Simulation summary

According to LAK + Boltzmann transport with a constant mean free path, TaRhGe in Pnma (r2SCAN structure, axes b < a < c) (remark: not checked against measurements) has a transverse ordinary magnetoresistance Δρ/ρ0 (three-axis mean, B × mean free path = 100 T·nm) of 3.3 %, a transverse ordinary magnetoresistance Δρ/ρ0 (three-axis mean, B × mean free path = 1000 T·nm) of 140 %, an ordinary (orbital) longitudinal magnetoresistance averaged over three axes at a field–mean-free-path product of 100 T nm of 1.1 % and an ordinary (orbital) longitudinal magnetoresistance averaged over three axes at a field–mean-free-path product of 1000 T nm of 22 %. According to HSE06 + Boltzmann transport with a constant mean free path, TiSi2-type titanium digermanide (r2SCAN-optimized geometry with lattice parameters a < b < c) (remark: not checked against measurements) has a transverse ordinary magnetoresistance Δρ/ρ0 (three-axis mean, B × mean free path = 100 T·nm) of 0.69 %, a transverse ordinary magnetoresistance Δρ/ρ0 (three-axis mean, B × mean free path = 1000 T·nm) of 26 %, an ordinary (orbital) longitudinal magnetoresistance averaged over three axes at a field–mean-free-path product of 100 T nm of 0.30 % and an ordinary (orbital) longitudinal magnetoresistance averaged over three axes at a field–mean-free-path product of 1000 T nm of 10 %. According to r2SCAN + Boltzmann transport with a constant mean free path, AsLaPd in P6₃/mmc (structure optimized with r2SCAN) (remark: not checked against measurements) has a transverse ordinary magnetoresistance Δρ/ρ0 (three-axis mean, B × mean free path = 100 T·nm) of 2.1 %, a transverse ordinary magnetoresistance Δρ/ρ0 (three-axis mean, B × mean free path = 1000 T·nm) of 140 %, an ordinary (orbital) longitudinal magnetoresistance averaged over three axes at a field–mean-free-path product of 100 T nm of 0.053 % and an ordinary (orbital) longitudinal magnetoresistance averaged over three axes at a field–mean-free-path product of 1000 T nm of 1.0 %. According to PBEsol + Boltzmann transport with a constant mean free path, BSc₃Sn in Pm3̄m (structure optimized with r2SCAN) (remark: not checked against measurements) has a transverse ordinary magnetoresistance Δρ/ρ0 (three-axis mean, B × mean free path = 100 T·nm) of 7.3 %, a transverse ordinary magnetoresistance Δρ/ρ0 (three-axis mean, B × mean free path = 1000 T·nm) of 150 %, an ordinary (orbital) longitudinal magnetoresistance averaged over three axes at a field–mean-free-path product of 100 T nm of 4.1 % and an ordinary (orbital) longitudinal magnetoresistance averaged over three axes at a field–mean-free-path product of 1000 T nm of 41 %. At the HSE06 + Boltzmann transport with a constant mean free path level, Ca₂Sn₆Zn₃ in Cmcm (DFT-r2SCAN optimised structure, c0 < a0 < b0) (remark: not checked against measurements) shows a transverse ordinary magnetoresistance Δρ/ρ0 (three-axis mean, B × mean free path = 100 T·nm) of 10 %, a transverse ordinary magnetoresistance Δρ/ρ0 (three-axis mean, B × mean free path = 1000 T·nm) of 200 %, an ordinary (orbital) longitudinal magnetoresistance averaged over three axes at a field–mean-free-path product of 100 T nm of 4.5 % and an ordinary (orbital) longitudinal magnetoresistance averaged over three axes at a field–mean-free-path product of 1000 T nm of 54 %. According to PBEsol + Boltzmann transport with a constant mean free path, HfRuSi in P6̄2m (structure optimized with r2SCAN) (remark: not checked against measurements) has a transverse ordinary magnetoresistance Δρ/ρ0 (three-axis mean, B × mean free path = 100 T·nm) of 1.8 %, a transverse ordinary magnetoresistance Δρ/ρ0 (three-axis mean, B × mean free path = 1000 T·nm) of 57 %, an ordinary (orbital) longitudinal magnetoresistance averaged over three axes at a field–mean-free-path product of 100 T nm of 0.69 % and an ordinary (orbital) longitudinal magnetoresistance averaged over three axes at a field–mean-free-path product of 1000 T nm of 13 %. At the LAK + Boltzmann transport with a constant mean free path level, Sc3OsC4 in Immm (r2SCAN structure, axes a < b < c) (remark: not checked against measurements) shows a transverse ordinary magnetoresistance Δρ/ρ0 (three-axis mean, B × mean free path = 100 T·nm) of 0.55 %, a transverse ordinary magnetoresistance Δρ/ρ0 (three-axis mean, B × mean free path = 1000 T·nm) of 31 %, an ordinary (orbital) longitudinal magnetoresistance averaged over three axes at a field–mean-free-path product of 100 T nm of 0.11 % and an ordinary (orbital) longitudinal magnetoresistance averaged over three axes at a field–mean-free-path product of 1000 T nm of 4.4 %. At the r2SCAN + Boltzmann transport with a constant mean free path level, OTi₃ in P3̄1c (structure optimized with r2SCAN) (remark: not checked against measurements) shows a transverse ordinary magnetoresistance Δρ/ρ0 (three-axis mean, B × mean free path = 100 T·nm) of 1.8 %, a transverse ordinary magnetoresistance Δρ/ρ0 (three-axis mean, B × mean free path = 1000 T·nm) of 46 %, an ordinary (orbital) longitudinal magnetoresistance averaged over three axes at a field–mean-free-path product of 100 T nm of 0.76 % and an ordinary (orbital) longitudinal magnetoresistance averaged over three axes at a field–mean-free-path product of 1000 T nm of 14 %. At the PBEsol + Boltzmann transport with a constant mean free path level, zeta′-Au₅Sn (structure optimized with r2SCAN) (remark: not checked against measurements) shows a transverse ordinary magnetoresistance Δρ/ρ0 (three-axis mean, B × mean free path = 100 T·nm) of 2.4 %, a transverse ordinary magnetoresistance Δρ/ρ0 (three-axis mean, B × mean free path = 1000 T·nm) of 54 %, an ordinary (orbital) longitudinal magnetoresistance averaged over three axes at a field–mean-free-path product of 100 T nm of 1.3 % and an ordinary (orbital) longitudinal magnetoresistance averaged over three axes at a field–mean-free-path product of 1000 T nm of 33 %. At the LAK + Boltzmann transport with a constant mean free path level, CaNiH3 in Pm-3m (r2SCAN structure) (remark: not checked against measurements) shows a transverse ordinary magnetoresistance Δρ/ρ0 (three-axis mean, B × mean free path = 100 T·nm) of 0.34 %, a transverse ordinary magnetoresistance Δρ/ρ0 (three-axis mean, B × mean free path = 1000 T·nm) of 13 %, an ordinary (orbital) longitudinal magnetoresistance averaged over three axes at a field–mean-free-path product of 100 T nm of 0.058 % and an ordinary (orbital) longitudinal magnetoresistance averaged over three axes at a field–mean-free-path product of 1000 T nm of 0.91 %. According to HSE06 + Boltzmann transport with a constant mean free path, Ni5Ga3Sn2 in Cmcm (r2SCAN structure, axes a < c < b) (remark: not checked against measurements) has a transverse ordinary magnetoresistance Δρ/ρ0 (three-axis mean, B × mean free path = 100 T·nm) of 3.4 %, a transverse ordinary magnetoresistance Δρ/ρ0 (three-axis mean, B × mean free path = 1000 T·nm) of 63 %, an ordinary (orbital) longitudinal magnetoresistance averaged over three axes at a field–mean-free-path product of 100 T nm of 2.0 % and an ordinary (orbital) longitudinal magnetoresistance averaged over three axes at a field–mean-free-path product of 1000 T nm of 25 %. At the LAK + Boltzmann transport with a constant mean free path level, LaPd2As2 in I4/mmm (r2SCAN structure) (remark: not checked against measurements) shows a transverse ordinary magnetoresistance Δρ/ρ0 (three-axis mean, B × mean free path = 100 T·nm) of 0.82 %, a transverse ordinary magnetoresistance Δρ/ρ0 (three-axis mean, B × mean free path = 1000 T·nm) of 21 %, an ordinary (orbital) longitudinal magnetoresistance averaged over three axes at a field–mean-free-path product of 100 T nm of 0.51 % and an ordinary (orbital) longitudinal magnetoresistance averaged over three axes at a field–mean-free-path product of 1000 T nm of 12 %. According to LAK + Boltzmann transport with a constant mean free path, B₃BrLa₂ in P6̄m2 (structure optimized with r2SCAN) (remark: not checked against measurements) has a transverse ordinary magnetoresistance Δρ/ρ0 (three-axis mean, B × mean free path = 100 T·nm) of 4.5 %, a transverse ordinary magnetoresistance Δρ/ρ0 (three-axis mean, B × mean free path = 1000 T·nm) of 98 %, an ordinary (orbital) longitudinal magnetoresistance averaged over three axes at a field–mean-free-path product of 100 T nm of 2.1 % and an ordinary (orbital) longitudinal magnetoresistance averaged over three axes at a field–mean-free-path product of 1000 T nm of 29 %. At the LAK + Boltzmann transport with a constant mean free path level, Cu₂LiP₂Y in P3̄m1 (structure optimized with r2SCAN) (remark: not checked against measurements) shows a transverse ordinary magnetoresistance Δρ/ρ0 (three-axis mean, B × mean free path = 100 T·nm) of 2.2 %, a transverse ordinary magnetoresistance Δρ/ρ0 (three-axis mean, B × mean free path = 1000 T·nm) of 120 %, an ordinary (orbital) longitudinal magnetoresistance averaged over three axes at a field–mean-free-path product of 100 T nm of 0.81 % and an ordinary (orbital) longitudinal magnetoresistance averaged over three axes at a field–mean-free-path product of 1000 T nm of 25 %. According to r2SCAN + Boltzmann transport with a constant mean free path, Hf₂In₅ in P4/mbm (structure optimized with r2SCAN) (remark: not checked against measurements) has a transverse ordinary magnetoresistance Δρ/ρ0 (three-axis mean, B × mean free path = 100 T·nm) of 4.0 %, a transverse ordinary magnetoresistance Δρ/ρ0 (three-axis mean, B × mean free path = 1000 T·nm) of 86 %, an ordinary (orbital) longitudinal magnetoresistance averaged over three axes at a field–mean-free-path product of 100 T nm of 2.7 % and an ordinary (orbital) longitudinal magnetoresistance averaged over three axes at a field–mean-free-path product of 1000 T nm of 42 %. According to r2SCAN + Boltzmann transport with a constant mean free path, CaCu5-type Cu₅Y (structure optimized with r2SCAN) (remark: not checked against measurements) has a transverse ordinary magnetoresistance Δρ/ρ0 (three-axis mean, B × mean free path = 100 T·nm) of 3.1 %, a transverse ordinary magnetoresistance Δρ/ρ0 (three-axis mean, B × mean free path = 1000 T·nm) of 55 %, an ordinary (orbital) longitudinal magnetoresistance averaged over three axes at a field–mean-free-path product of 100 T nm of 1.5 % and an ordinary (orbital) longitudinal magnetoresistance averaged over three axes at a field–mean-free-path product of 1000 T nm of 20 %. According to r2SCAN + Boltzmann transport with a constant mean free path, La3RuI3 in P21/m (r2SCAN structure, axes b < a < c) (remark: not checked against measurements; without dispersion, so weakly bound layers or chains may lie too far apart; its Fermi surface is small, so slight doping could change this greatly; it has a gap, or nearly one, in some functional, so may be no metal) has a transverse ordinary magnetoresistance Δρ/ρ0 (three-axis mean, B × mean free path = 100 T·nm) of 7.0 %, a transverse ordinary magnetoresistance Δρ/ρ0 (three-axis mean, B × mean free path = 1000 T·nm) of 140 %, an ordinary (orbital) longitudinal magnetoresistance averaged over three axes at a field–mean-free-path product of 100 T nm of 4.3 % and an ordinary (orbital) longitudinal magnetoresistance averaged over three axes at a field–mean-free-path product of 1000 T nm of 33 %. At the HSE06 + Boltzmann transport with a constant mean free path level, rock-salt LuS in Fm-3m (r2SCAN structure) (remark: not checked against measurements) shows a transverse ordinary magnetoresistance Δρ/ρ0 (three-axis mean, B × mean free path = 100 T·nm) of 0.52 %, a transverse ordinary magnetoresistance Δρ/ρ0 (three-axis mean, B × mean free path = 1000 T·nm) of 9.4 %, an ordinary (orbital) longitudinal magnetoresistance averaged over three axes at a field–mean-free-path product of 100 T nm of 0.26 % and an ordinary (orbital) longitudinal magnetoresistance averaged over three axes at a field–mean-free-path product of 1000 T nm of 1.9 %. At the LAK + Boltzmann transport with a constant mean free path level, AgBi₆S₉ in C2/m (structure optimized with r2SCAN, axes chosen so that c > a > b) (remark: not checked against measurements; without dispersion, so weakly bound layers or chains may lie too far apart) shows a transverse ordinary magnetoresistance Δρ/ρ0 (three-axis mean, B × mean free path = 100 T·nm) of 3.6 %, a transverse ordinary magnetoresistance Δρ/ρ0 (three-axis mean, B × mean free path = 1000 T·nm) of 100 %, an ordinary (orbital) longitudinal magnetoresistance averaged over three axes at a field–mean-free-path product of 100 T nm of 4.2 % and an ordinary (orbital) longitudinal magnetoresistance averaged over three axes at a field–mean-free-path product of 1000 T nm of 48 %. According to PBEsol + Boltzmann transport with a constant mean free path, trinickel nitride in P6₃22 (structure optimized with r2SCAN) (remark: not checked against measurements) has a transverse ordinary magnetoresistance Δρ/ρ0 (three-axis mean, B × mean free path = 100 T·nm) of 0.85 %, a transverse ordinary magnetoresistance Δρ/ρ0 (three-axis mean, B × mean free path = 1000 T·nm) of 23 %, an ordinary (orbital) longitudinal magnetoresistance averaged over three axes at a field–mean-free-path product of 100 T nm of 0.29 % and an ordinary (orbital) longitudinal magnetoresistance averaged over three axes at a field–mean-free-path product of 1000 T nm of 7.8 %. According to LAK + Boltzmann transport with a constant mean free path, titanium diarsenide in Pnnm (DFT-r2SCAN optimised structure, c0 < a0 < b0) (remark: not checked against measurements) has a transverse ordinary magnetoresistance Δρ/ρ0 (three-axis mean, B × mean free path = 100 T·nm) of 2.6 %, a transverse ordinary magnetoresistance Δρ/ρ0 (three-axis mean, B × mean free path = 1000 T·nm) of 76 %, an ordinary (orbital) longitudinal magnetoresistance averaged over three axes at a field–mean-free-path product of 100 T nm of 0.97 % and an ordinary (orbital) longitudinal magnetoresistance averaged over three axes at a field–mean-free-path product of 1000 T nm of 16 %. At the HSE06 + Boltzmann transport with a constant mean free path level, Lu3Pd4 in R-3 (r2SCAN structure) (remark: not checked against measurements) shows a transverse ordinary magnetoresistance Δρ/ρ0 (three-axis mean, B × mean free path = 100 T·nm) of 2.4 %, a transverse ordinary magnetoresistance Δρ/ρ0 (three-axis mean, B × mean free path = 1000 T·nm) of 54 %, an ordinary (orbital) longitudinal magnetoresistance averaged over three axes at a field–mean-free-path product of 100 T nm of 1.2 % and an ordinary (orbital) longitudinal magnetoresistance averaged over three axes at a field–mean-free-path product of 1000 T nm of 25 %. At the r2SCAN + SOC + Boltzmann transport with a constant mean free path level, Ge₂LaRh in Cmcm (DFT-r2SCAN optimised structure, c0 < a0 < b0) (remark: not checked against measurements) shows a transverse ordinary magnetoresistance Δρ/ρ0 (three-axis mean, B × mean free path = 100 T·nm) of 2.1 %, a transverse ordinary magnetoresistance Δρ/ρ0 (three-axis mean, B × mean free path = 1000 T·nm) of 46 %, an ordinary (orbital) longitudinal magnetoresistance averaged over three axes at a field–mean-free-path product of 100 T nm of 0.82 % and an ordinary (orbital) longitudinal magnetoresistance averaged over three axes at a field–mean-free-path product of 1000 T nm of 20 %. At the r2SCAN + Boltzmann transport with a constant mean free path level, P₂Pt₅ in C2/c (crystal structure from r²SCAN, cell edges b, c, a in order of increasing length) (remark: not checked against measurements) shows a transverse ordinary magnetoresistance Δρ/ρ0 (three-axis mean, B × mean free path = 100 T·nm) of 4.4 %, a transverse ordinary magnetoresistance Δρ/ρ0 (three-axis mean, B × mean free path = 1000 T·nm) of 93 %, an ordinary (orbital) longitudinal magnetoresistance averaged over three axes at a field–mean-free-path product of 100 T nm of 1.8 % and an ordinary (orbital) longitudinal magnetoresistance averaged over three axes at a field–mean-free-path product of 1000 T nm of 33 %. According to r2SCAN + SOC + Boltzmann transport with a constant mean free path, GeRuSc in P6̄2m (structure optimized with r2SCAN) (remark: not checked against measurements) has a transverse ordinary magnetoresistance Δρ/ρ0 (three-axis mean, B × mean free path = 100 T·nm) of 0.89 %, a transverse ordinary magnetoresistance Δρ/ρ0 (three-axis mean, B × mean free path = 1000 T·nm) of 39 %, an ordinary (orbital) longitudinal magnetoresistance averaged over three axes at a field–mean-free-path product of 100 T nm of 0.58 % and an ordinary (orbital) longitudinal magnetoresistance averaged over three axes at a field–mean-free-path product of 1000 T nm of 20 %. According to LAK + Boltzmann transport with a constant mean free path, Ag₂Y in I4/mmm (structure optimized with r2SCAN) (remark: not checked against measurements) has a transverse ordinary magnetoresistance Δρ/ρ0 (three-axis mean, B × mean free path = 100 T·nm) of 0.57 %, a transverse ordinary magnetoresistance Δρ/ρ0 (three-axis mean, B × mean free path = 1000 T·nm) of 23 %, an ordinary (orbital) longitudinal magnetoresistance averaged over three axes at a field–mean-free-path product of 100 T nm of 0.28 % and an ordinary (orbital) longitudinal magnetoresistance averaged over three axes at a field–mean-free-path product of 1000 T nm of 13 %. According to r2SCAN + Boltzmann transport with a constant mean free path, CaGa2 in P63/mmc (r2SCAN structure) (remark: not checked against measurements) has a transverse ordinary magnetoresistance Δρ/ρ0 (three-axis mean, B × mean free path = 100 T·nm) of 2.0 %, a transverse ordinary magnetoresistance Δρ/ρ0 (three-axis mean, B × mean free path = 1000 T·nm) of 100 %, an ordinary (orbital) longitudinal magnetoresistance averaged over three axes at a field–mean-free-path product of 100 T nm of 0.25 % and an ordinary (orbital) longitudinal magnetoresistance averaged over three axes at a field–mean-free-path product of 1000 T nm of 5.6 %. At the HSE06 + Boltzmann transport with a constant mean free path level, MoSi2-type Hf2Cu in I4/mmm (r2SCAN structure) (remark: not checked against measurements) shows a transverse ordinary magnetoresistance Δρ/ρ0 (three-axis mean, B × mean free path = 100 T·nm) of 1.7 %, a transverse ordinary magnetoresistance Δρ/ρ0 (three-axis mean, B × mean free path = 1000 T·nm) of 50 %, an ordinary (orbital) longitudinal magnetoresistance averaged over three axes at a field–mean-free-path product of 100 T nm of 0.99 % and an ordinary (orbital) longitudinal magnetoresistance averaged over three axes at a field–mean-free-path product of 1000 T nm of 17 %. At the r2SCAN + Boltzmann transport with a constant mean free path level, AsHgK in P6₃/mmc (structure optimized with r2SCAN) (remark: not checked against measurements; without dispersion, so weakly bound layers or chains may lie too far apart; its Fermi surface is small, so slight doping could change this greatly; it has a gap, or nearly one, in some functional, so may be no metal) shows a transverse ordinary magnetoresistance Δρ/ρ0 (three-axis mean, B × mean free path = 100 T·nm) of 7.7 %, a transverse ordinary magnetoresistance Δρ/ρ0 (three-axis mean, B × mean free path = 1000 T·nm) of 310 %, an ordinary (orbital) longitudinal magnetoresistance averaged over three axes at a field–mean-free-path product of 100 T nm of 1.2 % and an ordinary (orbital) longitudinal magnetoresistance averaged over three axes at a field–mean-free-path product of 1000 T nm of 8.1 %. At the HSE06 + Boltzmann transport with a constant mean free path level, LaIr4B4 in P42/n (r2SCAN structure) (remark: not checked against measurements) shows a transverse ordinary magnetoresistance Δρ/ρ0 (three-axis mean, B × mean free path = 100 T·nm) of 2.5 %, a transverse ordinary magnetoresistance Δρ/ρ0 (three-axis mean, B × mean free path = 1000 T·nm) of 61 %, an ordinary (orbital) longitudinal magnetoresistance averaged over three axes at a field–mean-free-path product of 100 T nm of 1.2 % and an ordinary (orbital) longitudinal magnetoresistance averaged over three axes at a field–mean-free-path product of 1000 T nm of 35 %. At the HSE06 + Boltzmann transport with a constant mean free path level, CdPd in P4/mmm (structure optimized with r2SCAN) (remark: not checked against measurements) shows a transverse ordinary magnetoresistance Δρ/ρ0 (three-axis mean, B × mean free path = 100 T·nm) of 0.80 %, a transverse ordinary magnetoresistance Δρ/ρ0 (three-axis mean, B × mean free path = 1000 T·nm) of 21 %, an ordinary (orbital) longitudinal magnetoresistance averaged over three axes at a field–mean-free-path product of 100 T nm of 0.13 % and an ordinary (orbital) longitudinal magnetoresistance averaged over three axes at a field–mean-free-path product of 1000 T nm of 3.0 %. According to HSE06 + Boltzmann transport with a constant mean free path, Cu₂Si₂Y in I4/mmm (structure optimized with r2SCAN) (remark: not checked against measurements) has a transverse ordinary magnetoresistance Δρ/ρ0 (three-axis mean, B × mean free path = 100 T·nm) of 0.77 %, a transverse ordinary magnetoresistance Δρ/ρ0 (three-axis mean, B × mean free path = 1000 T·nm) of 23 %, an ordinary (orbital) longitudinal magnetoresistance averaged over three axes at a field–mean-free-path product of 100 T nm of 0.61 % and an ordinary (orbital) longitudinal magnetoresistance averaged over three axes at a field–mean-free-path product of 1000 T nm of 19 %.